DFT results

PbCd3Se2S2 (P1), P1 order with 68% unlike pairs
functional: rev-vdW-DF2
remark: doubtful: it includes the strain energy of another functional's geometry
energy measured from that of the Cm ordering with an unlike-pair fraction of 64%: 3.143 meV atom⁻¹